Compound; Theory; Energy relative to the initial configuration [eV]
Si: the Si(001) surface with 1 As, 2 B and 2 H added, structure c4f0a3; PBEsol; -1.00